DFT results

| compound | space group | system | functional | result |
|---|---|---|---|---|
| normal spinel magnesium gallate | - | -3% biaxial strain in the (001) plane, other dimensions held | DFT-PBEsol | mean electron effective mass 0.30 m_e |
| GaIn3Sb4 | Pmm2 | - | MACE-MPA-0 (machine-learned potential) | formation energy -0.1 eV/atom |
| WTeO3Se3 | Cmm2 | at 1 GPa | DFT-PBE | density of states within about 0.2 eV of the Fermi level 0.611 states/eV per atom |
| Ta7Ti | P2/m | - | DFT-PBE | calculated band gap 0.0 eV |